When BaCuCmO2(BO3) (space group P4bm) is calculated with r2SCAN meta-GGA, the electron effective mass is 1.00 m_e.
When CsLi3Y2S5 (space group Cmcm) is calculated with r2SCAN meta-GGA, the electron effective mass is 0.80 m_e.
We ran r²SCAN+rVV10 on AlHI (space group P-1) and found that its electron effective mass is 0.59 m_e.
When ordered Rb0.5K0.5BH4 (space group R-3m) is calculated with r2SCAN meta-GGA, the electron effective mass is 0.63 m_e.
When Li3Sr2NbN4 (space group Pnnm) is calculated with r2SCAN meta-GGA, the electron effective mass is 0.85 m_e.
When Ba2Ta2O7 (space group Imma) is calculated with r2SCAN meta-GGA, the electron effective mass is 0.76 m_e.
We ran r²SCAN+rVV10 on DyPSeS3 (space group P-1) and found that its electron effective mass is 0.96 m_e.
When BaCaV2O7 (space group Pnma) is calculated with r2SCAN meta-GGA, the electron effective mass is 4.70 m_e.